Computed values

Within r²SCAN ΔSCF on r²SCAN+rVV10 geometries, a surface Ta atom (bonded to 3 N, and to 2 O of the adsorbate; 0.2 Å above the adsorbate-free surface's top heavy atom) beside reacted O3 (split into 3 × O (on Ta)) on bare, distorted (100) surface of cubic TaN (adsorption density 0.65 nm⁻²) (remark: its lab check passed, but had no case like this; the thin slab distorts; the surface is metastable, as it has a lower form; the slab is probably too thin, so it may be 0.4 eV off; other products may be lower) is found to have a Ta 4f7/2 binding energy shift relative to the substrate peak of 0.59 eV, a Ta 4f7/2 initial-state shift vs. the substrate line of 0.27 eV and a final-state term of ΔE_B(Ta 4f7/2) relative to the substrate peak of 0.32 eV.
Within r²SCAN ΔSCF on r²SCAN+rVV10 geometries, a Ta atom (in C10H30N5Ta; bonded to 5 N, and to O of the surface) of reacted Ta(NMe2)5 (split into C8H24N4Ta (on Ga and O) and C2H6N (on Ga)) on bare a-InGaZnO₄ surface (adsorption density 0.86 nm⁻²) (remark: not checked against measurements; one small patch, and a learned potential made the glass; other products may be lower; less sure for a transition metal in a compound) is found to have a core-level Ta 4f7/2 binding-energy shift (relative to Ta bonded to 5 N in gaseous Ta(NMe2)5) of 1.48 eV, an initial-state part of the Ta 4f7/2 shift (relative to Ta bonded to 5 N in gaseous Ta(NMe2)5) of 2.26 eV and a final-state (screening) part of the Ta 4f7/2 shift (relative to Ta bonded to 5 N in gaseous Ta(NMe2)5) of -0.78 eV.
Within PBEsol ΔSCF on r²SCAN+rVV10 geometries, a Ta atom (bonded to 5 O) of gaseous pentamethoxotantalum (Ta(OMe)5) (isolated molecule) (remark: its lab check passed, but lacked some of these elements; less sure for a transition metal in a compound) is found to have a Ta 4f7/2 binding energy shift relative to Ta bonded to 5 Cl in gas-phase TaCl₅ of -2.40 eV.
Within RPBE ΔSCF on r²SCAN+rVV10 geometries, a Ta atom (bonded to 5 Cl, and to O of the surface) of intact adsorbed TaCl5 on Ir(111), with a quarter layer of O in fcc hollows (2×2) (coverage 0.98 per nm²) (remark: not checked against measurements; at best metastable, as a reacted form is lower; a bond of the surface opens; less sure for a transition metal in a compound) is found to have a work-function-corrected Ta 4f7/2 binding energy shift vs. Ta with 5 bonded Cl neighbours in TaCl₅ vapour (Φ of the adsorbate-free surface added) of -3.26 eV.